DFT results

Task: estimate the r2SCAN+rVV10 result for a freestanding (101)-oriented HfO2 thin film 8 cation layers thick, cut from the ferroelectric orthorhombic Pca2_1 phase (polar axis along c, 2 O per surface replaced by 2 F each, per 36 Å² cell) (remark: not checked against measurements).
Answer: energy of the crystal that it was cut from relative to the bulk monoclinic (P21/c) phase 44.8 meV per cation

Q: What does r2SCAN on r2SCAN+rVV10 geometries give for an unsupported (001) nanosheet comprising 8 cationic layers of t-ZrO2 (P42/nmc) (indexed with a = 3.6 Å, b = 3.6 Å, c = 5.2 Å, 2 × (O → 2 F) per 26 Å² surface cell on each side) (remark: not checked against measurements)?
A: The energy of the crystal that it was cut from relative to the bulk monoclinic (P21/c) phase is 79.8 meV per cation.

Q: What does one-shot HSE06 on r2SCAN+rVV10 orbitals and geometries give for an unsupported (100) nanosheet comprising 8 cationic layers of t-Hf0.5Zr0.5O2 (P42/nmc) (orientation given for a 3.6 Å × 3.6 Å × 5.2 Å cell, alternating hafnium and zirconium planes, 1×2 lateral cell, bare surfaces) (remark: not checked against measurements)?
A: The energy of the crystal that it was cut from relative to the bulk monoclinic (P21/c) phase is 125.5 meV per cation.